Computed values

formula; symmetry; case; functional; result
monoclinic Zn6Te5S; Cm, no. 8; -1% biaxial strain in the (001) plane; PET-MAD-S 1.6+D3(BJ) (machine-learned potential); volume per atom 26.0 A^3/atom
rhombohedral Pb4SnSe2Te3; R3m, no. 160; -; r2SCAN; ΔE_f -0.52 eV atom⁻¹
Au2ZnGe; Fm-3m; -; rSCAN; ΔE_f 0.11 eV atom⁻¹
hexagonal MgNi2Al; P63/mmc, no. 194; -; MACE-MPA-0 (machine-learned potential); ΔE_f -0.36 eV atom⁻¹
monoclinic MgWS4; P2/c, no. 13; -4.5% biaxial strain in the (100) plane, other dimensions held; r2SCAN; "mean nearest-neighbour distance 2.286 Å; shortest center-to-vertex distance in the W coordination polyhedron 2.206 Å; first-shell W bond distance (max.) 2.509 Å"
Mg3Hf3NiPd5; Cmm2; at 8 GPa; PBEsol; volume per atom 15.8 A^3/atom
NaRbK2OI2; I4mm; -; PBEsol; volume per atom 33.5 A^3/atom
tetragonal Ca4SbAs; P4/mmm, no. 123; -; HSE12; K_0 39 GPa